First-principles data

At the PBEsol ΔSCF on r2SCAN+rVV10 geometries level, a surface W atom (bonded to 10 W, and to O of the adsorbate; 0.1 Å above the adsorbate-free surface's top heavy atom; one of 3 alike) beside intact adsorbed Si(OEt)4 on bare W(110) slab (coverage 0.88 per nm²) (remark: its lab check passed, but had no case like this; partly dissociated, with a bond stretched by over 18%; at best metastable, as a reacted form is lower) shows a W 4f7/2 binding energy (referenced to the Fermi level, calibrated to one measured line) of 31.36 eV and a W 4f7/2 chemical shift referenced to the substrate's own W 4f7/2 line of -0.03 eV.